Calculated properties

1. SrPt2SnBi (space group P21/m): r2SCAN+rVV10 atomic volume 24.1 Å³/atom
2. SrScHfPt2 (space group I-4m2): r²SCAN real part of the dielectric constant at a wavelength of 633 nm 3.2, imaginary relative permittivity (2nk) at 633 nm 13
3. Rb3BiNp2Te6 (space group C2/m): r2SCAN+rVV10 magnitude of the Np spin magnetic moment with spin-orbit coupling 3.72 μB
4. C2O2N2Br2 (space group P212121): r2SCAN+rVV10 shifted to the HSE06 gap refractive index along the a axis at 589 nm 1.78, refractive index along the b axis at 589 nm 2.08, n (E ∥ c, λ = 589 nm) 1.68
5. IrCo8 (space group I4/mmm): r²SCAN 11 component of the elastic stiffness tensor in Voigt notation 395 GPa, 12 component of the elastic stiffness tensor in Voigt notation 77.4 GPa, 13 component of the elastic stiffness tensor in Voigt notation 174 GPa, 33 component of the elastic stiffness tensor in Voigt notation 279 GPa, 44 component of the elastic stiffness tensor in Voigt notation 158 GPa, 66 component of the elastic stiffness tensor in Voigt notation 55.9 GPa
6. CaNiSiO4·H2O (space group Cc): r2SCAN+U electron effective mass at 20° from the normal to the ab plane 10 m0, electron effective mass at 20° from the a axis 20 m0
7. Pt3Rh3Zr2 (space group Pmmm): r²SCAN reflectance at 450 nm 58 %, reflectance at 550 nm 54 %, reflectance at 633 nm 51 %, reflectance at 650 nm 51 %
8. TaNpKO6 (space group Imma): r2SCAN+U K 3p PDOS per atom integrated over occupied states 6.0, VBM-referenced center of mass of the occupied K 3p partial DOS -12.45 eV, Np 6d PDOS per atom integrated over occupied states 1.6, VBM-referenced center of mass of the occupied Np 6d partial DOS -3.27 eV, Np 5f PDOS per atom integrated over occupied states 3.5, VBM-referenced center of mass of the occupied Np 5f partial DOS -1.48 eV